First-principles data

| compound | space group | method | result |
|---|---|---|---|
| SrNiSnGe2 | I4mm | MACE-MPA-0 (machine-learned potential) | arithmetic mean of the Voigt and Reuss shear moduli 29.43 GPa; Young's modulus (Voigt–Reuss–Hill average) 77.24 GPa; C11 104.9 GPa; C12 46.29 GPa; C13 51.39 GPa; C33 109.3 GPa |
| hexagonal RuCu3 | P-6m2 | MACE-MPA-0 (machine-learned potential) | arithmetic mean of the Voigt and Reuss shear moduli 58.11 GPa; Young's modulus (Voigt–Reuss–Hill average) 155.3 GPa; C11 251.1 GPa; C12 144.5 GPa; C13 97.90 GPa; C33 249.2 GPa |
| tetragonal K2N3I | P4/mbm | SevenNet-l3i5 (machine-learned potential) | arithmetic mean of the Voigt and Reuss shear moduli 7.73 GPa; Young's modulus (Voigt–Reuss–Hill average) 20.12 GPa; C11 30.92 GPa; C12 16.95 GPa; C13 7.45 GPa; C33 28.78 GPa |
| tetragonal Zr3HfCu2 | P4/mmm | PET-OMat-S (machine-learned potential) | arithmetic mean of the Voigt and Reuss shear moduli 39.36 GPa; Young's modulus (Voigt–Reuss–Hill average) 105.0 GPa; C11 141.9 GPa; C12 75.55 GPa; C13 94.50 GPa; C33 137.4 GPa |
| LaAlGe | I41md | PET-OMAD-S (machine-learned potential) | arithmetic mean of the Voigt and Reuss shear moduli 40.97 GPa; Young's modulus (Voigt–Reuss–Hill average) 103.6 GPa; C11 106.2 GPa; C12 50.23 GPa; C13 53.40 GPa; C33 139.1 GPa |
| rhombohedral Ta2VMoC4 | R3m | SevenNet-l3i5 (machine-learned potential) | arithmetic mean of the Voigt and Reuss shear moduli 109.0 GPa; Young's modulus (Voigt–Reuss–Hill average) 292.7 GPa; C11 459.1 GPa; C12 224.6 GPa; C13 246.4 GPa; C33 440.2 GPa |
| cubic NaKTe | F-43m | SevenNet-0 (machine-learned potential) | arithmetic mean of the Voigt and Reuss shear moduli 3.72 GPa; Young's modulus (Voigt–Reuss–Hill average) 10.28 GPa; C11 23.69 GPa; C12 10.33 GPa; C44 2.45 GPa; ν_H 0.384 |
| monoclinic Ag2ZnSiSTe3 | Cm | PBEsol | arithmetic mean of the Voigt and Reuss shear moduli 17.15 GPa; Young's modulus (Voigt–Reuss–Hill average) 46.44 GPa; ν_H 0.354; longitudinal wave speed c_L in a polycrystal 3.662 km/s; v_t (polycrystal) 1.740 km/s |